We ran r2SCAN+rVV10//rev-vdW-DF2 on HCO on Ru(0001) precovered with C5HF6O2 (hfac) at 1.3 per nm² (1.59 nm² cell, hfac: hexafluoroacetylacetonate) (remark: the same calculation in rev-vdW-DF2 missed its lab check on clean surfaces) and found that its formation energy (against CH4(g), H2O(g) and H2(g)) is 1.23 eV.
When an O atom (bonded to 2 Ga and 1 Zn at 1.82 to 1.99 Å) in amorphous In-Ga-Zn oxide (In:Ga:Zn = 1:3:2) (defect-free, quenched sample 6) is calculated with r2SCAN (remark: such values missed their lab check; a learned potential made the glass), the quadrupole coupling C_Q of ¹⁷O is -4.50 MHz and the field-gradient asymmetry η is 0.74.
We ran HSE06+D3(BJ)//r2SCAN+rVV10 on a 6-atom Cu cluster on Si(100)-(2×1), with one Cl on each dimer atom (lowest form found, unreacted with the surface) (remark: the same calculation in r2SCAN+rVV10 missed its lab check; an atom lies within the surface; includes the cost of raising sunken adatoms to the surface; a larger cell may hold a lower, longer shape; rests on an intact structure that is metastable against reacting with the surface) and found that its binding energy per atom against isolated adatoms (positive if bound) is 0.59 eV.
When the reaction Hf-O + CH3OH → Hf-OCH3 + H-O of one molecule with one Hf-O bond in vitreous HfSiO$_4$ (for one 2.19 Å bond chosen as representative, with 7 O around the Hf under attack and 1 Si plus 2 Hf around the leaving O, at 87° and 136° to the bond) is calculated with transition-state theory on r2SCAN+rVV10 (remark: not checked against measurements; a learned potential made the glass; other bonds change too; includes the molecule's move from another atom, where it may react more easily; the attacked bond doesn't fully break; no tunnelling or back reaction), the log10 of the prefactor in s⁻¹ (including the zero-point term, 25 °C) is 13.9, the log10 of the prefactor in s⁻¹ (including the zero-point term, 400 °C) is 12.8 and the log10 of the prefactor in s⁻¹ (including the zero-point term, 900 °C) is 12.5.
When an H on metal at interstitial H (charge -1) in non-crystalline In-Ga oxide of metal composition In:Ga = 1:2 is calculated with r2SCAN (remark: such values missed their lab check, which had only other elements; a learned potential made the glass; some sites include a lasting rearrangement of the glass; most sites probably have a lower form), the size of the quadrupole coupling C_Q of ²H (mean over 32 sites) is 0.066 MHz, the size of the quadrupole coupling C_Q of ²H (lowest of 32 sites) is 0.035 MHz, the size of the quadrupole coupling C_Q of ²H (highest of 32 sites) is 0.095 MHz, the scatter (1σ) of the size of the quadrupole coupling C_Q of ²H (over 32 sites) is 0.018 MHz, the size of the quadrupole coupling C_Q of ²H (mean over the 7 sites where it's bonded to 1 Ga) is 0.082 MHz and the size of the quadrupole coupling C_Q of ²H (mean over the 5 sites where it's bonded to 2 Ga) is 0.081 MHz.
When a stack of 6 MoS$_2$ monolayers in AbA/BcB/AbA/BcB/CaC/BcB order from the bottom (anion positions in capital letters, lowest atomic plane first) is calculated with optB86b-vdW (remark: not checked against measurements), the calculated band gap is 0.9 eV.
We ran rev-vdW-DF2 on SiH$_4$ adsorbed on the Cl-precovered (6.9 nm⁻²), Ni/Si-terminated NiSi(111) surface (1.16 nm² surface supercell) and found that its net Bader charge on the adsorbate is 0.11 e, its work function change on adsorption is -0.31 eV and its highest harmonic wavenumber of the adsorbate is 2229 cm-1.
When V$_\text{Y}$-N$_\text{O}$ in cubic Y$_2$O$_3$ (charge +4, C1 symmetry, local vibrational mode: the highest of 6, mainly a stretch of O-N) is calculated with r2SCAN, the share of the mode's kinetic energy (on the defect's N) is 0.71, the share of the mode's kinetic energy (on an O 1.24 Å from the defect's N) is 0.23, the share of the mode's kinetic energy (on an O 1.26 Å from the defect's N) is 0.05 and the angle of the motion from a ⟨100⟩ direction (for the defect's N) is 16 degrees.